Q: What does r2SCAN+rVV10 give for C$_{2}$H$_{4}$F$_{2}$O$_{6}$Pb$_{2}$S$_{2}$ in No. 15?
A: The mean Pb Bader volume is 20.1 Å3, the mean H Bader volume is 6.1 Å3, the mean C Bader volume is 8.7 Å3, the mean O Bader volume is 15.7 Å3, the mean S Bader volume is 5.0 Å3 and the mean F Bader volume is 13.7 Å3.